Computed values

Task: estimate the DFT-HSE06 result for a nitrogen dangling bond with three Ga neighbours plus an added H atom, near the interface of Si3N4 grown on the polar faces of GaN (1.0 Å deep in GaN, interface 2, N-face (000-1) GaN/Si3N4) (remark: one site in one model; the defect moves or rebonds away from this site; its rebonding leaves an atom further out short of a bond; a lower structure may be missing; a form with H as a separate proton is probably lower; not checked against measurements).
Answer: binding energy of H referenced to interstitial H (4.9 Å into GaN), Fermi energy at the VBM of GaN, positive = bound -1.34 eV